At the optB86b-vdW on r2SCAN geometries level, Mo vacancy diffusion in Mo<sub>2</sub>N in I4<sub>1</sub>/amd (self-diffusion, rich limits set by the pure elements or spontaneous vacancies, ignoring other compounds) (remark: the same calculation in r2SCAN missed its lab check; the host's order may not be its lowest; the perfect host can distort, which makes this less sure; a lower path may be missing; diffusion in real samples may be far faster) shows an activation energy of diffusion with equilibrium vacancies, Mo-rich of 2.81 eV and an activation energy of diffusion with equilibrium vacancies, N-rich of 2.55 eV.
At the r2SCAN+rVV10 level, rs-ZnO with 2.08% Ti and 2.08% charge-compensating vacancies on the cation sites (stress-free, one quasi-random Zn46TiO48 cell) shows an effective coordination number around Zn of 5.9, a mean bond length of zinc atoms of 2.124 Å, an effective coordination number around Ti of 6.0, a mean bond length of titanium atoms of 1.975 Å, an effective coordination number around O of 5.8 and a mean bond length of oxygen atoms of 2.120 Å.
At the HSE06 (relaxed in HSE06) level, nitrogen substituting for oxygen in amorphous InGaZnO<sub>4</sub> with a low density of 5.53 g/cm³ (mean over sites) (remark: a learned potential made the glass; not checked against measurements, and a related check on crystals missed; the RPA puts such levels lower in energy) shows a transition level (+/-) below E<sub>c</sub> of 0.90 eV.
At the r2SCAN+rVV10 level, one Au atom on a free-standing graphene membrane from which one C atom has been removed (at the transition state for passing through) shows an out-of-plane distance from the centre plane of the sheet of 0.00 Å, a q<sub>Bader</sub>(Au) of 0.47 e, a Hirshfeld moment on Au of 0.10 μ_B, a spin moment of the whole cell (N↑ − N↓) of 1 μ_B, a nearest-neighbor Au–C distance of 1.86 Å and a deformation energy, E<sub>def</sub>, of the 2D sheet of 3.21 eV.
According to ωB97X-D3(BJ), gaseous ScCl2(NCO)⁻ (doublet, anion of: dichloro(isocyanato)scandium) has a Hirshfeld atomic charge of Sc of 0.30 e, a Hirshfeld charge q(Cl) per atom of -0.39 e, a Hirshfeld charge on the isocyanato ligand of -0.51 e, a Hirshfeld spin population on the Sc atom of 0.94, a Hirshfeld spin density on each chlorine atom of 0.02 and a Hirshfeld spin population on the isocyanato ligand of 0.02.
At the HSE06 on r2SCAN+rVV10 geometries level, zincblende GaN with 25% Sc cation substitution (stress-free, one quasi-random Ga36Sc12N48 cell) (remark: not checked against measurements) shows an energy referenced to the wurtzite polymorph of 21.7 meV per formula unit.
According to r2SCAN+rVV10, a 4-layer stack of InSe in AbbA BaaB AbbA BaaB stacking (sites lettered from the bottom, anions in capitals) (remark: not checked against measurements) has an interlayer binding energy per interface of 14.82 meV Å⁻², an out-of-plane potential difference (top minus bottom, in vacuum) of 0.0 mV and a P_2D (out of plane, positive upward) of 0.000 pC/m.
According to DFT (r2SCAN), an In atom (with a share of the trapped electrons; neighbours O at 2.08, 2.09 and 2.14 Å; nearest metal Zn at 2.77 Å; 1.24 Å from the defect) at an O vacancy (charge 0; the missing O was bonded to 3 In and 1 Zn; nearest metals In at 1.2 Å, Zn at 2.1 Å, In at 2.3 Å, In at 3.1 Å and In at 3.2 Å) in indium zinc oxide (amorphous, 1 In per 2 Zn) (remark: a learned potential made the glass; the structure isn't a minimum in HSE06) has a change in s-orbital occupation in the atomic sphere relative to the same atom in the defect-free structure of 0.14.
According to r2SCAN+rVV10, wurtzite-type AlN with zinc substituted on 8.33% and silicon on 8.33% of the cation sites ((0001) film at +2% biaxial strain, one quasi-random Al40Zn4Si4N48 cell, uniform polarization reversal through the layered hexagonal structure) has a mean anion displacement between the two polarization states, relative to the cations of 1.122 Å and an effective charge per anion over the polarization reversal path of -3.03 e.
At the DFT (r2SCAN) level, an In atom (bonded to 6 O at 2.07 to 2.27 Å) in amorphous In-Zn oxide (In:Zn = 5:1) (defect-free, quenched sample 2) (remark: such values missed their lab check, which had only other elements; a learned potential made the glass) shows a C_Q (e²qQ/h) of ¹¹⁵In of -209 MHz and an asymmetry η<sub>Q</sub> of the quadrupole coupling tensor of 0.72.
According to r2SCAN+rVV10, N-covered Ge(100) at 6.3 N atoms/nm², starting from the clean p(2×2) buckled-dimer surface (1.28 nm² cell) (remark: a rebuilt layer, which a real surface needn't reach; from a provisional projection) has an initial-state average ICOHP of the back bonds to Ge left unbroken, for surface Ge that gains 2 added N neighbors of -4.74 eV and a post-modification mean ICOHP of surviving Ge-Ge back bonds at surface Ge bonded to 2 added N of -4.96 eV.
According to LAK on r2SCAN geometries, 4H-SiC (P63mc) with Sn on 2.08% of the C sites (1.0×10²¹ cm⁻³) (periodic array of neutral dopants, site beside 4 Si (hexagonal), at the undoped r2SCAN lattice, site symmetry 3m, no spin-orbit coupling) (remark: not checked against measurements; another form is close in energy, and other methods may prefer it; the valence band edge is ill-defined) has a calculated average in-gap impurity band energy relative to the VBM of 0.69 eV, a calculated lower edge of the in-gap impurity band relative to the VBM of 0.54 eV, a calculated high-energy edge of the impurity band in the forbidden gap, measured from the top of the valence band of 0.84 eV, a degree of filling of the impurity band in the forbidden gap of 100 %, a projection of the in-gap impurity band onto the Sn atom of 34 % and a contribution from the neighbours of Sn to the impurity band in the band gap of 20 %.